## cubic yttrium oxide, defect pair of an Al substitutional on Y and a N substitutional on O, charge 0, C1 symmetry, local vibrational mode: the highest of 2
PBEsol at r2SCAN's lattice results
remark: its lab check passed, but had no case like this; may lie within the host's longitudinal optical band
ω$_{harm}$: 616 cm-1

## gas-phase protolysis Rh(C2H4)2Cp + CH3C(O)OH → Rh(CH3C(O)O)(C2H4)2 + CpH
ωB97X-D3(BJ) results
length of the reacting Rh–C bond in the first reactant: 2.20 angstrom
Mayer bond order (MBO) of the reactive Rh–C bond in the first reactant: 1.83
q$_{Hirshfeld}$(Rh) in the first reactant: 0.37 e
length of the hydrogen–oxygen bond that reacts in the second reactant: 0.97 angstrom
Mayer bond order in reactant 2 of the H–O bond involved in the reaction: 0.95

## zinc-blende SiGe, Pt substitutional on Si, an ordered alloy, charge +1, spin 1/2, about C3v symmetry, nucleus: Si with 4 Ge at 2.39 to 2.41 Å, 4.02 Å from the atom with the most spin, mean of 3 alike
DD-PBE0 on HSE06 geometries results
remark: sensitive to the k-mesh; the isotropic part lacks core polarization
²⁹Si isotropic hyperfine coupling constant: -23.6 MHz
A$_{dip}$(²⁹Si) (A∥ = A$_{iso}$ + 2A_dip): -4.93 MHz

## reaction Ru(Me-amd)2* → Ru(CH3NC(CH3)NCH2)(Me-amd)* + H* on Al/Ru-terminated RuAl(110), Me-amd: N,N'-dimethylacetamidinate
rev-vdW-DF2 results
remark: this method missed its lab check
activation energy from the adsorbed reactant: 0.61 eV